Calculated properties

N2PbSiZr4 (space group P2/m) was studied in GGA-PBEsol, where its density equals 7.880 g/cm³, its mean distance to the nearest neighbour equals 2.387 Å, its lattice constant a equals 5.603 Å, its lattice constant b equals 3.259 Å, its lattice constant c equals 7.614 Å and its β of the conventional cell equals 107.8 °.

Within r²SCAN, ordered LaP0.8Sb0.2 (space group C2/m) (+1% biaxial strain in the (001) plane, other dimensions held) is found to have a density of states within about 0.2 eV of the Fermi level of 0.083 states/eV per atom.

Sc5Ga3 (space group P63/mcm) was studied in r²SCAN, where its density equals 4.277 g/cm³, its mean distance to the nearest neighbour equals 2.830 Å, its lattice constant a equals 8.087 Å, its lattice constant c equals 5.949 Å and its mean distance from the Ga site to its 11 nearest neighbours equals 3.029 Å. Experiment gives it a = 8.067, c = 6.036 Å (Si3Mn5 type).

Pt2Si2U (space group P4/nmm) was studied in GGA-PBEsol, where its magnetic moment equals 0.4 μB/atom.